Relaxed structures from a DFT study of Na on Zn's site at the threading edge (a-type) dislocation in ZnO (P63mc)

They can include metastable forms and reference structures, such as a clean host or a free molecule. Learned potentials proposed many of the starting structures, and made any amorphous part.

The defect in the perfect supercell (NaO336Zn335, charge +1), relaxed in r2SCAN:
672
Lattice="17.7938 -19.6126 0 21.0291 19.6126 0 0 0 10.4225" pbc="T T T"
O 16.172 -14.932 1.957
O 19.415 -14.932 1.957
O 22.653 -14.94 1.962
O 11.319 -12.139 1.968
O 14.55 -12.134 1.968
O 17.794 -12.137 1.957
O 21.038 -12.134 1.968
O 24.268 -12.139 1.967
O 9.704 -9.338 1.968
O 12.937 -9.336 1.968
O 16.175 -9.339 1.966
O 19.413 -9.339 1.966
O 22.651 -9.336 1.968
O 25.884 -9.338 1.968
O 8.088 -6.537 1.968
O 11.322 -6.536 1.967
O 14.558 -6.538 1.967
O 17.794 -6.538 1.966
O 21.029 -6.538 1.967
O 24.266 -6.536 1.967
O 27.5 -6.537 1.967
O 30.735 -6.537 1.967
O 6.471 -3.737 1.966
O 9.706 -3.735 1.966
O 12.942 -3.736 1.966
O 16.177 -3.737 1.966
O 19.412 -3.737 1.966
O 22.646 -3.737 1.966
O 25.882 -3.736 1.966
O 29.117 -3.736 1.966
O 32.352 -3.737 1.966
O 1.626 -0.941 1.957
O 4.858 -0.936 1.956
O 8.091 -0.934 1.965
O 11.326 -0.934 1.966
O 14.56 -0.935 1.966
O 17.794 -0.935 1.966
O 21.029 -0.935 1.966
O 24.263 -0.935 1.966
O 27.498 -0.934 1.966
O 30.732 -0.934 1.965
O 33.965 -0.936 1.956
O 37.197 -0.941 1.957
O 3.248 1.865 1.957
O 6.483 1.872 1.967
O 9.713 1.869 1.967
O 12.945 1.868 1.966
O 16.178 1.868 1.966
O 19.411 1.867 1.966
O 22.645 1.868 1.966
O 25.878 1.868 1.966
O 29.11 1.869 1.967
O 32.34 1.871 1.967
O 35.575 1.865 1.957
O 8.093 4.672 1.967
O 11.327 4.671 1.967
O 14.561 4.67 1.966
O 17.794 4.67 1.966
O 21.028 4.67 1.966
O 24.262 4.67 1.967
O 27.496 4.671 1.967
O 30.73 4.672 1.967
O 33.963 4.673 1.962
O 9.709 7.473 1.967
O 12.943 7.472 1.967
O 16.177 7.472 1.967
O 19.411 7.471 1.967
O 22.645 7.472 1.967
O 25.88 7.472 1.968
O 29.114 7.472 1.968
O 11.325 10.274 1.967
O 14.559 10.272 1.968
O 17.794 10.273 1.968
O 21.029 10.273 1.968
O 24.263 10.273 1.968
O 27.498 10.272 1.968
O 16.175 13.071 1.968
O 19.412 13.073 1.968
O 22.646 13.073 1.968
O 25.883 13.071 1.968
O 17.791 15.867 1.968
O 21.029 15.872 1.963
O 24.267 15.867 1.968
O 17.794 -17.744 2.159
Zn 14.561 -15.879 2.57
Zn 17.794 -15.875 2.59
Zn 21.027 -15.879 2.571
Zn 12.938 -13.076 2.594
Zn 16.174 -13.07 2.581
Zn 19.413 -13.07 2.581
Zn 22.65 -13.076 2.594
Zn 11.321 -10.272 2.595
Zn 14.556 -10.268 2.595
Zn 17.794 -10.274 2.59
Zn 21.032 -10.269 2.595
Zn 24.267 -10.273 2.595
Zn 27.502 -10.272 2.595
Zn 9.705 -7.471 2.595
Zn 12.94 -7.468 2.595
Zn 16.176 -7.472 2.593
Zn 19.412 -7.472 2.593
Zn 22.648 -7.469 2.595
Zn 25.883 -7.471 2.595
Zn 29.118 -7.471 2.595
Zn 4.857 -4.673 2.595
Zn 8.089 -4.669 2.594
Zn 11.324 -4.668 2.594
Zn 14.559 -4.67 2.594
Zn 17.794 -4.67 2.594
Zn 21.029 -4.67 2.594
Zn 24.265 -4.668 2.594
Zn 27.499 -4.669 2.594
Zn 30.734 -4.669 2.594
Zn 3.24 -1.87 2.581
Zn 6.472 -1.867 2.59
Zn 9.708 -1.867 2.593
Zn 12.943 -1.868 2.593
Zn 16.177 -1.869 2.593
Zn 19.412 -1.869 2.593
Zn 22.646 -1.868 2.593
Zn 25.881 -1.868 2.594
Zn 29.115 -1.868 2.593
Zn 32.351 -1.867 2.59
Zn 35.583 -1.87 2.581
Zn 1.62 0.935 2.59
Zn 4.861 0.933 2.581
Zn 8.096 0.934 2.594
Zn 11.329 0.933 2.594
Zn 14.562 0.933 2.594
Zn 17.795 0.933 2.593
Zn 21.028 0.933 2.593
Zn 24.261 0.933 2.594
Zn 27.494 0.933 2.594
Zn 30.727 0.933 2.594
Zn 33.962 0.933 2.58
Zn 37.203 0.935 2.59
Zn 6.473 3.738 2.594
Zn 9.709 3.736 2.594
Zn 12.944 3.735 2.594
Zn 16.177 3.735 2.594
Zn 19.411 3.735 2.593
Zn 22.645 3.735 2.594
Zn 25.879 3.735 2.594
Zn 29.114 3.736 2.594
Zn 32.35 3.738 2.594
Zn 8.092 6.539 2.595
Zn 11.326 6.538 2.595
Zn 14.56 6.537 2.594
Zn 17.794 6.536 2.594
Zn 21.028 6.536 2.594
Zn 24.263 6.537 2.595
Zn 27.497 6.537 2.595
Zn 30.732 6.538 2.595
Zn 12.942 9.339 2.595
Zn 16.177 9.338 2.595
Zn 19.411 9.338 2.595
Zn 22.646 9.338 2.595
Zn 25.881 9.339 2.595
Zn 29.116 9.339 2.596
Zn 14.557 12.139 2.595
Zn 17.794 12.14 2.595
Zn 21.029 12.14 2.596
Zn 24.264 12.14 2.596
Zn 27.501 12.139 2.596
Zn 16.172 14.94 2.595
Zn 19.413 14.943 2.595
Zn 22.645 14.943 2.595
Zn 21.029 17.751 2.571
O 14.55 -15.872 4.551
O 17.794 -15.853 4.587
O 21.037 -15.872 4.551
O 12.938 -13.073 4.572
O 16.173 -13.063 4.56
O 19.415 -13.064 4.56
O 22.65 -13.073 4.572
O 11.322 -10.272 4.573
O 14.556 -10.269 4.573
O 17.794 -10.273 4.57
O 21.031 -10.269 4.573
O 24.266 -10.272 4.573
O 27.501 -10.272 4.573
O 9.705 -7.471 4.573
O 12.94 -7.47 4.573
O 16.176 -7.472 4.572
O 19.412 -7.472 4.572
O 22.648 -7.47 4.573
O 25.883 -7.471 4.573
O 29.118 -7.471 4.573
O 4.856 -4.673 4.573
O 8.089 -4.669 4.572
O 11.324 -4.669 4.573
O 14.559 -4.67 4.572
O 17.794 -4.671 4.572
O 21.029 -4.671 4.572
O 24.264 -4.669 4.572
O 27.5 -4.669 4.572
O 30.734 -4.669 4.572
O 3.244 -1.875 4.56
O 6.472 -1.868 4.569
O 9.707 -1.868 4.572
O 12.942 -1.868 4.572
O 16.177 -1.869 4.572
O 19.411 -1.869 4.572
O 22.646 -1.869 4.572
O 25.881 -1.868 4.572
O 29.116 -1.868 4.571
O 32.351 -1.867 4.569
O 35.579 -1.875 4.56
O 1.638 0.924 4.587
O 4.866 0.932 4.56
O 8.095 0.934 4.572
O 11.327 0.933 4.572
O 14.561 0.933 4.572
O 17.794 0.933 4.571
O 21.028 0.933 4.571
O 24.262 0.933 4.572
O 27.496 0.934 4.572
O 30.728 0.934 4.572
O 33.957 0.932 4.559
O 37.185 0.924 4.587
O 6.474 3.738 4.572
O 9.709 3.737 4.572
O 12.943 3.736 4.572
O 16.177 3.735 4.572
O 19.411 3.735 4.572
O 22.645 3.736 4.572
O 25.88 3.736 4.572
O 29.114 3.737 4.573
O 32.349 3.738 4.572
O 8.091 6.539 4.573
O 11.325 6.538 4.573
O 14.56 6.538 4.572
O 17.794 6.538 4.572
O 21.029 6.538 4.573
O 24.263 6.538 4.573
O 27.497 6.538 4.573
O 30.732 6.539 4.573
O 12.941 9.339 4.573
O 16.177 9.34 4.573
O 19.411 9.339 4.573
O 22.646 9.339 4.574
O 25.881 9.34 4.574
O 29.116 9.34 4.574
O 14.558 12.14 4.573
O 17.794 12.141 4.574
O 21.029 12.141 4.574
O 24.264 12.141 4.574
O 27.5 12.14 4.574
O 16.173 14.94 4.573
O 19.412 14.942 4.573
O 22.647 14.942 4.573
O 21.029 17.738 4.551
Zn 17.794 -17.744 5.156
Zn 16.166 -14.937 5.182
Zn 19.421 -14.937 5.183
Zn 22.647 -14.944 5.197
Zn 11.321 -12.14 5.2
Zn 14.557 -12.139 5.197
Zn 17.794 -12.144 5.196
Zn 21.031 -12.139 5.197
Zn 24.266 -12.141 5.2
Zn 9.704 -9.338 5.201
Zn 12.939 -9.337 5.2
Zn 16.177 -9.34 5.199
Zn 19.411 -9.34 5.199
Zn 22.649 -9.337 5.2
Zn 25.884 -9.338 5.2
Zn 8.088 -6.536 5.2
Zn 11.322 -6.536 5.2
Zn 14.559 -6.538 5.2
Zn 17.794 -6.538 5.199
Zn 21.029 -6.538 5.199
Zn 24.266 -6.536 5.2
Zn 27.5 -6.537 5.2
Zn 30.735 -6.536 5.2
Zn 6.471 -3.734 5.199
Zn 9.706 -3.735 5.199
Zn 12.942 -3.736 5.199
Zn 16.177 -3.736 5.199
Zn 19.411 -3.736 5.199
Zn 22.646 -3.736 5.199
Zn 25.882 -3.735 5.199
Zn 29.117 -3.735 5.199
Zn 32.352 -3.733 5.198
Zn 1.619 -0.943 5.182
Zn 4.852 -0.931 5.195
Zn 8.089 -0.933 5.198
Zn 11.325 -0.934 5.199
Zn 14.56 -0.934 5.199
Zn 17.794 -0.934 5.199
Zn 21.029 -0.934 5.199
Zn 24.263 -0.934 5.199
Zn 27.498 -0.934 5.199
Zn 30.734 -0.933 5.198
Zn 33.971 -0.931 5.195
Zn 37.204 -0.943 5.182
Zn 3.246 1.873 5.183
Zn 6.475 1.868 5.196
Zn 9.71 1.869 5.199
Zn 12.944 1.868 5.199
Zn 16.178 1.868 5.199
Zn 19.411 1.868 5.199
Zn 22.645 1.868 5.199
Zn 25.879 1.868 5.199
Zn 29.113 1.869 5.199
Zn 32.348 1.868 5.196
Zn 35.576 1.874 5.182
Zn 8.091 4.67 5.2
Zn 11.326 4.67 5.2
Zn 14.56 4.67 5.199
Zn 17.794 4.67 5.199
Zn 21.028 4.67 5.199
Zn 24.262 4.67 5.2
Zn 27.497 4.67 5.2
Zn 30.732 4.67 5.2
Zn 33.97 4.669 5.197
Zn 9.708 7.472 5.2
Zn 12.942 7.471 5.2
Zn 16.177 7.471 5.2
Zn 19.411 7.471 5.2
Zn 22.645 7.471 5.2
Zn 25.88 7.472 5.2
Zn 29.115 7.472 5.2
Zn 11.324 10.274 5.2
Zn 14.559 10.273 5.2
Zn 17.794 10.273 5.201
Zn 21.029 10.273 5.201
Zn 24.263 10.273 5.201
Zn 27.499 10.273 5.201
Zn 16.175 13.074 5.2
Zn 19.411 13.076 5.201
Zn 22.646 13.076 5.201
Zn 25.882 13.074 5.201
Zn 17.792 15.877 5.197
Zn 21.029 15.881 5.198
Zn 24.266 15.877 5.197
O 17.794 -17.744 7.157
O 16.155 -14.932 7.152
O 19.432 -14.932 7.153
O 22.652 -14.94 7.176
O 11.32 -12.139 7.178
O 14.555 -12.137 7.174
O 17.794 -12.144 7.174
O 21.033 -12.137 7.174
O 24.267 -12.139 7.178
O 9.704 -9.338 7.179
O 12.938 -9.337 7.178
O 16.177 -9.34 7.177
O 19.411 -9.34 7.177
O 22.649 -9.337 7.178
O 25.884 -9.338 7.179
O 8.087 -6.537 7.179
O 11.322 -6.536 7.178
O 14.559 -6.538 7.178
O 17.794 -6.539 7.178
O 21.029 -6.539 7.178
O 24.266 -6.537 7.178
O 27.5 -6.537 7.178
O 30.735 -6.536 7.178
O 6.471 -3.735 7.177
O 9.706 -3.735 7.178
O 12.942 -3.736 7.178
O 16.177 -3.737 7.177
O 19.411 -3.737 7.177
O 22.646 -3.737 7.178
O 25.882 -3.736 7.178
O 29.117 -3.735 7.178
O 32.352 -3.735 7.177
O 1.617 -0.956 7.153
O 37.206 -0.957 7.152
O 4.852 -0.932 7.174
O 8.089 -0.934 7.176
O 11.325 -0.935 7.177
O 14.56 -0.935 7.177
O 17.794 -0.935 7.177
O 21.029 -0.935 7.177
O 24.263 -0.935 7.177
O 27.499 -0.934 7.177
O 30.734 -0.934 7.176
O 33.971 -0.932 7.174
O 3.256 1.881 7.153
O 6.478 1.869 7.173
O 9.711 1.869 7.177
O 12.944 1.868 7.177
O 16.178 1.867 7.177
O 19.411 1.867 7.177
O 22.645 1.868 7.177
O 25.879 1.868 7.177
O 29.112 1.869 7.177
O 32.345 1.869 7.173
O 35.567 1.881 7.152
O 8.092 4.671 7.178
O 11.326 4.67 7.178
O 14.56 4.67 7.178
O 17.794 4.67 7.177
O 21.028 4.67 7.178
O 24.262 4.67 7.178
O 27.496 4.67 7.178
O 30.731 4.671 7.178
O 33.965 4.672 7.176
O 9.708 7.473 7.178
O 12.943 7.472 7.178
O 16.177 7.472 7.178
O 19.411 7.472 7.178
O 22.645 7.472 7.178
O 25.88 7.472 7.179
O 29.115 7.472 7.179
O 11.325 10.274 7.178
O 14.559 10.273 7.178
O 17.794 10.273 7.179
O 21.029 10.273 7.179
O 24.263 10.273 7.179
O 27.498 10.273 7.179
O 16.176 13.073 7.178
O 19.411 13.074 7.179
O 22.647 13.074 7.179
O 25.882 13.073 7.179
O 17.792 15.873 7.174
O 21.029 15.873 7.177
O 24.267 15.873 7.175
Zn 14.56 -15.879 7.804
Zn 17.794 -15.866 7.779
Zn 21.028 -15.879 7.804
Zn 12.94 -13.075 7.802
Zn 16.174 -13.08 7.805
Zn 19.414 -13.08 7.805
Zn 22.648 -13.075 7.802
Zn 11.322 -10.272 7.806
Zn 14.557 -10.272 7.804
Zn 17.794 -10.278 7.803
Zn 21.031 -10.273 7.804
Zn 24.266 -10.272 7.806
Zn 27.501 -10.273 7.805
Zn 9.705 -7.47 7.806
Zn 12.94 -7.47 7.805
Zn 16.176 -7.473 7.805
Zn 19.411 -7.473 7.805
Zn 22.648 -7.47 7.805
Zn 25.883 -7.47 7.805
Zn 29.118 -7.47 7.805
Zn 4.854 -4.67 7.804
Zn 8.088 -4.668 7.805
Zn 11.323 -4.668 7.805
Zn 14.559 -4.67 7.805
Zn 17.794 -4.671 7.804
Zn 21.029 -4.67 7.805
Zn 24.265 -4.669 7.805
Zn 27.5 -4.669 7.805
Zn 30.735 -4.668 7.805
Zn 3.231 -1.866 7.806
Zn 6.468 -1.865 7.803
Zn 9.706 -1.867 7.804
Zn 12.942 -1.868 7.804
Zn 16.177 -1.869 7.804
Zn 19.411 -1.869 7.804
Zn 22.646 -1.869 7.804
Zn 25.881 -1.868 7.804
Zn 29.117 -1.867 7.804
Zn 32.355 -1.865 7.803
Zn 35.592 -1.867 7.805
Zn 1.628 0.929 7.779
Zn 4.852 0.938 7.806
Zn 8.092 0.935 7.803
Zn 11.327 0.933 7.804
Zn 14.561 0.933 7.804
Zn 17.795 0.933 7.804
Zn 21.028 0.933 7.804
Zn 24.262 0.933 7.804
Zn 27.496 0.934 7.804
Zn 30.731 0.934 7.803
Zn 33.971 0.938 7.805
Zn 37.195 0.929 7.779
Zn 6.473 3.735 7.802
Zn 9.709 3.736 7.805
Zn 12.943 3.735 7.805
Zn 16.177 3.735 7.804
Zn 19.411 3.734 7.804
Zn 22.645 3.735 7.805
Zn 25.879 3.735 7.805
Zn 29.114 3.736 7.805
Zn 32.35 3.735 7.802
Zn 8.091 6.538 7.805
Zn 11.325 6.538 7.805
Zn 14.56 6.537 7.805
Zn 17.794 6.537 7.805
Zn 21.028 6.536 7.805
Zn 24.263 6.537 7.805
Zn 27.497 6.537 7.806
Zn 30.733 6.538 7.805
Zn 12.942 9.339 7.805
Zn 16.177 9.339 7.806
Zn 19.411 9.338 7.806
Zn 22.646 9.338 7.806
Zn 25.881 9.339 7.806
Zn 29.116 9.339 7.806
Zn 14.558 12.14 7.805
Zn 17.794 12.14 7.806
Zn 21.029 12.141 7.806
Zn 24.264 12.141 7.806
Zn 27.5 12.141 7.806
Zn 16.175 14.942 7.804
Zn 19.41 14.944 7.803
Zn 22.648 14.944 7.803
Zn 21.029 17.749 7.805
O 17.794 -15.665 9.695
O 1.8 0.83 9.695
O 37.023 0.83 9.695
O 14.548 -15.871 9.784
O 21.039 -15.871 9.785
O 12.93 -13.069 9.781
O 22.657 -13.07 9.782
O 16.152 -13.03 9.779
O 19.436 -13.03 9.779
O 11.32 -10.27 9.784
O 14.55 -10.257 9.782
O 17.794 -10.265 9.781
O 21.038 -10.257 9.782
O 24.268 -10.27 9.784
O 27.502 -10.271 9.784
O 9.705 -7.47 9.784
O 12.938 -7.465 9.783
O 16.176 -7.469 9.783
O 19.412 -7.47 9.783
O 22.649 -7.465 9.783
O 25.883 -7.47 9.784
O 29.117 -7.471 9.784
O 4.863 -4.684 9.782
O 8.09 -4.67 9.784
O 11.324 -4.668 9.783
O 14.559 -4.669 9.783
O 17.794 -4.67 9.783
O 21.029 -4.669 9.783
O 24.265 -4.668 9.783
O 27.499 -4.669 9.783
O 30.733 -4.671 9.783
O 3.262 -1.91 9.78
O 6.479 -1.871 9.781
O 9.71 -1.868 9.783
O 12.944 -1.869 9.783
O 16.177 -1.869 9.783
O 19.411 -1.869 9.783
O 22.645 -1.868 9.783
O 25.88 -1.868 9.783
O 29.113 -1.868 9.783
O 32.344 -1.871 9.78
O 35.561 -1.909 9.779
O 4.906 0.934 9.779
O 8.109 0.934 9.781
O 11.333 0.933 9.782
O 14.563 0.933 9.782
O 17.795 0.933 9.782
O 21.028 0.933 9.782
O 24.26 0.933 9.783
O 27.49 0.934 9.782
O 30.714 0.934 9.781
O 33.917 0.934 9.779
O 6.482 3.743 9.781
O 9.712 3.738 9.784
O 12.945 3.736 9.783
O 16.178 3.735 9.783
O 19.411 3.735 9.783
O 22.645 3.735 9.783
O 25.878 3.736 9.783
O 29.11 3.738 9.784
O 32.341 3.742 9.781
O 8.095 6.541 9.783
O 11.327 6.538 9.783
O 14.56 6.538 9.783
O 17.794 6.537 9.783
O 21.028 6.537 9.784
O 24.262 6.537 9.784
O 27.496 6.539 9.784
O 30.729 6.541 9.783
O 12.941 9.338 9.784
O 16.176 9.338 9.784
O 19.411 9.338 9.784
O 22.646 9.338 9.784
O 25.881 9.339 9.785
O 29.116 9.34 9.784
O 14.555 12.136 9.784
O 17.793 12.138 9.785
O 21.029 12.136 9.784
O 24.264 12.138 9.785
O 27.503 12.137 9.784
O 16.166 14.929 9.782
O 19.412 14.934 9.782
O 22.646 14.934 9.782
O 21.029 17.736 9.785
Na 17.794 -17.744 10.377
Zn 16.176 -14.918 10.391
Zn 19.412 -14.919 10.392
Zn 22.653 -14.94 10.406
Zn 11.315 -12.138 10.411
Zn 14.539 -12.122 10.412
Zn 17.794 -12.143 10.397
Zn 21.049 -12.123 10.412
Zn 24.272 -12.138 10.411
Zn 9.702 -9.337 10.412
Zn 12.933 -9.33 10.412
Zn 16.175 -9.338 10.409
Zn 19.413 -9.338 10.409
Zn 22.655 -9.331 10.412
Zn 25.886 -9.337 10.412
Zn 8.088 -6.537 10.411
Zn 11.321 -6.534 10.412
Zn 14.559 -6.536 10.411
Zn 17.794 -6.537 10.41
Zn 21.029 -6.536 10.411
Zn 24.267 -6.534 10.411
Zn 27.501 -6.536 10.411
Zn 30.734 -6.537 10.411
Zn 6.471 -3.736 10.409
Zn 9.706 -3.734 10.41
Zn 12.942 -3.735 10.41
Zn 16.177 -3.736 10.41
Zn 19.411 -3.736 10.41
Zn 22.646 -3.735 10.41
Zn 25.882 -3.734 10.411
Zn 29.116 -3.735 10.41
Zn 32.351 -3.736 10.409
Zn 1.639 -0.943 10.392
Zn 4.853 -0.931 10.396
Zn 8.091 -0.933 10.408
Zn 11.326 -0.934 10.41
Zn 14.561 -0.934 10.41
Zn 17.794 -0.934 10.41
Zn 21.028 -0.934 10.41
Zn 24.262 -0.934 10.41
Zn 27.497 -0.933 10.41
Zn 30.732 -0.933 10.408
Zn 33.97 -0.931 10.396
Zn 37.184 -0.943 10.392
Zn 3.257 1.855 10.392
Zn 6.498 1.876 10.411
Zn 9.72 1.87 10.411
Zn 12.948 1.869 10.411
Zn 16.179 1.868 10.41
Zn 19.411 1.868 10.41
Zn 22.644 1.868 10.41
Zn 25.875 1.869 10.411
Zn 29.103 1.871 10.411
Zn 32.324 1.876 10.411
Zn 35.566 1.856 10.391
Zn 8.096 4.674 10.411
Zn 11.329 4.671 10.411
Zn 14.561 4.67 10.411
Zn 17.794 4.669 10.41
Zn 21.028 4.669 10.411
Zn 24.261 4.67 10.411
Zn 27.494 4.671 10.411
Zn 30.727 4.674 10.411
Zn 33.963 4.673 10.406
Zn 9.711 7.474 10.412
Zn 12.943 7.471 10.411
Zn 16.177 7.471 10.411
Zn 19.411 7.47 10.411
Zn 22.645 7.47 10.412
Zn 25.879 7.471 10.412
Zn 29.112 7.473 10.412
Zn 11.325 10.275 10.411
Zn 14.558 10.27 10.412
Zn 17.794 10.27 10.412
Zn 21.028 10.27 10.412
Zn 24.263 10.271 10.412
Zn 27.498 10.271 10.412
Zn 16.172 13.066 10.412
Zn 19.412 13.069 10.412
Zn 22.645 13.07 10.412
Zn 25.885 13.066 10.413
Zn 17.787 15.853 10.412
Zn 21.029 15.874 10.407
Zn 24.271 15.853 10.412
